DFT results

With r²SCAN with HSE06 band edges, we obtain for the point defect As_{i} in diamond (carbon) (with the pure elements as reservoirs) (remark: a lower state may be missing; not converged with the cell's size; not checked against measurements) a formation energy with the Fermi level at midgap of 21.06 eV and a stable charge state q at midgap EF of 1 e.
With HSE06 on r²SCAN geometries, we obtain for an O atom (neighbours Ga at 1.85 Å (which has 5 O), Ga at 1.88 Å (4 O), Ga at 1.90 Å (4 O); 2.42 Å from the defect) at an O vacancy holding one H (charge -1; as H on metal; the missing O was bonded to 4 Ga; nearest metals Ga at 1.9 Å, Ga at 2.1 Å, Ga at 2.2 Å, Ga at 2.3 Å and Ga at 3.2 Å) in amorphous Ga2O3 (remark: such values missed their lab check; a learned potential made the glass; metals trap two of the electrons, and in HSE06 such forms are almost never as stable as charge +1) a ¹⁷O C_Q of 7.52 MHz and an asymmetry parameter of the nuclear quadrupole interaction of 0.13.
Calculations on the reaction [C5H13O2Si]* + Ru(dmbd)(CO)3 → [C5H13O2Si]Ru(dmbd)(CO)2* + CO (Ru(dmbd)(CO)3 = tricarbonyl(2,3-dimethylbutadiene)ruthenium) at a full inhibitor layer of trimethoxy(propyl)silane (bound by Si(nPr)(OMe)3 + H* → SiC5H13O2* + CH4O; 2.8 per nm²), less one molecule per cell, on amorphous SiO2 with 4.1 OH per 100 Å² of surface (1.45 nm² cell) with optB88-vdW//r²SCAN+rVV10 (remark: not checked against measurements; an unconfirmed saddle; one patch of a glass that a learned potential made; the slab has a lower form) yield a transition-state energy relative to the separated reactants of 0.79 eV and an energy barrier with respect to the adsorbed state of 1.97 eV.
With DFT-LDA, we obtain for polar orthorhombic (Pca21) HfO2 with Ti on 6.25% of the cation sites ((001) film at +1% biaxial strain, one quasi-random Hf30Ti2O64 cell) (remark: not checked against measurements) a tr(ε^S)/3 (static, relative) of 24.2, an εzz^S (static, z along the film normal) of 23.6, a mean optical dielectric constant of 5.31, a static relative permittivity εr along the long axis a at constant strain of 21.4, a strain-clamped static dielectric constant εbb of 27.5 and a κ along the polar axis c (static, fixed strain) of 23.6.
Calculations on the reaction HCl(g) → HCl(surface, split or whole) on initially bare GaN(10-10), after adsorbing 6.1 HCl per nm² (0.99 nm² cell) with RPBE//r²SCAN+rVV10 (remark: not checked against measurements) yield a mean energy of reaction for building up this coverage from zero of -2.26 eV and an interval-averaged reaction energy (coverage from 4.1/nm² to the current coverage) of -1.69 eV.
Calculations on H on S's site in free-standing monolayer 2H-MoS2 with HSE yield a most stable charge state for EF at midgap of 0.00 e, a maximum stable defect charge q_max of 1 e and a smallest stable q (signed) of -1 e.
With ωB97M-V/C-PCM//B3LYP-D4, we obtain for the aqueous cleavage of the Ge-Ge bond of GeF3-GeH3 (a cluster model of germanium) by water (3 further explicit waters, in pure water, associative path) (remark: this method missed its lab check; no saddle was found, so a constrained structure stands in for it) a ΔG‡(TS1) vs. separated reactants (Ge–O formation, 25 °C) of 27.1 kJ/mol.
Calculations on the reaction SiH3I* → SiH2I* + H* on Mo(111) with RPBE//rev-vdW-DF2 (remark: it probably has a faster way to split; only an estimate, as no saddle converged; a reactant or product has no intact minimum) yield a saddle-point energy with respect to the gaseous reactant of -1.36 eV.